DFT results

When the reaction Si-N + HBr → Si-Br + H-N of one molecule with one Si-N bond in Si36N22C28H54 model of a-SiCN:H at 39 at% H (lowest located in a site search for this bond type) is calculated with r2SCAN+rVV10 (remark: barely checked against measurements; the glass is a bond-switching model; probably about 0.2 eV too low, to judge by coupled cluster on molecules), the E_TS (vs. free gas + empty glass) is -0.12 eV.
When the reaction Hf(NO3)4 → HfN4O12* (with its ring open) at a full inhibitor layer of butanethiol (bound by BuSH → C4H9S* + ½ H2; 5.7 per nm²) on bare Ru(0001) (1.57 nm² cell) is calculated with optB88-vdW//r2SCAN+rVV10 (remark: not checked against measurements; an unconfirmed saddle; the inhibitors move aside, over an unknown barrier), the E_TS − E(separated reactants) is 1.70 eV.